DFT results

NaSeF5 (Pnma, No. 62) by r2SCAN -> average Bader charge of Na 0.92 e, average Bader charge of Se 2.44 e, average Bader charge of F -0.67 e
Ca6NiAs2 (P-62m) by r²SCAN+rVV10 -> average Bader charge of Ca 1.25 e, average Bader charge of Ni -3.10 e, average Bader charge of As -2.20 e
HfTiMnRu (F-43m, No. 216) by r2SCAN -> ε″ (interband, 3 eV) 20, ε″ (interband, 5 eV) 14
Zr6PdZn (I4/mmm, No. 139) by r2SCAN (remark: metallic, and in good metals electrons carry most of the heat) -> K/G 2.46, longitudinal wave speed cL 4.84 km/s, transverse wave speed cT 2.49 km/s, average speed of sound 2.78 km/s, Debye temperature (ΘD) 301 K, minimum lattice thermal conductivity 0.72 W/m·K